DFT results

According to r²SCAN on r²SCAN+rVV10 geometries, a surface O atom (bonded to H, and to C of the adsorbate; 2.2 Å above the adsorbate-free surface's top heavy atom) beside reacted COS (turned into CHO2S (with OH from the slab, on Hf)) on monoclinic HfO2(-111) hydroxylated to 2.3 bridged and 2.3 terminal OH groups/nm² (adsorbate coverage of 0.76 per nm²) (remark: other products may be lower) has a net Bader charge of the oxygen atom in the ground state of -1.18 e and a Bader charge of O with the core hole (hole charge included) of -0.76 e.
At the r²SCAN on r²SCAN+rVV10 geometries level, an O atom (in HO2; bonded to H and O) of reacted O2 (turned into HO2 (with H from the slab, on Si)) on α-cristobalite SiO2(101) (Si-H density 4.9 nm⁻²) (adsorbate coverage of 0.61 per nm²) (remark: other products may be lower; less sure, as electrons probably drifted into a level that the hole pulls down) shows a Bader charge of O with the core hole (hole charge included) of -0.56 e and an increase in the adsorbate's Bader electron population with the core hole (an overestimate of the charge transfer) of 0.23.